First-principles data

N diffusion along the bcc Mo Σ3[1-10](111) STGB | RPBE (remark: the same calculation in r2SCAN missed its lab check) | substitutional nitrogen energy relative to the most stable nitrogen state there 1.09 eV | relative stability of the N interstitial (energy above the lowest-energy N state there) 0.00 eV
amorphous In-Ga-Zn-O (In:Ga:Zn = 2:3:1), O atom (bonded to 2 In and 2 Ga; 3.85 Å from the defect) at interstitial H (charge +1; as a hydroxyl; nearest metals Ga at 2.4 Å, Ga at 2.5 Å, In at 2.7 Å, Ga at 2.9 Å and Ga at 3.0 Å) | r2SCAN meta-GGA (remark: such values missed their lab check; a learned potential made the glass) | ¹⁷O C_Q 1.85 MHz | EFG asymmetry parameter η 0.43
amorphous In-Ga-Zn-O (In:Ga:Zn = 1:4:1), Zn atom (bonded to 5 O; 3.97 Å from the defect) at an O vacancy holding one H (charge +1; as H on metal; the missing O was bonded to 3 Ga and 1 Zn; nearest metals Ga at 1.8 Å, Ga at 2.0 Å, Ga at 2.4 Å, Zn at 2.6 Å and Ga at 3.6 Å) | LAK on r²SCAN geometries (remark: such values missed their lab check; a learned potential made the glass) | ⁶⁷Zn quadrupole coupling constant (C_Q) 17.5 MHz
bare monoclinic HfO2(001), surface Hf atom (bonded to 6 O; 0.9 Å below the adsorbate-free surface's top heavy atom) beside intact adsorbed BCl3, coverage 0.95 per nm² | HSE06 ΔSCF on r²SCAN+rVV10 geometries (remark: its lab check passed, but had no case like this; the surface is metastable, as it has a lower form; at best metastable, as a reacted form is lower; a bond of the surface opens; less sure for a transition metal in a compound) | XPS chemical shift of Hf 4f7/2 from the substrate component -0.01 eV